{"compound": "Al4CoIr5", "system": "(110) surface slab, approximately 8 Å thick, with Ni on the outermost Co sites", "method": "HISS", "calculated energy band gap [eV]": 0.0}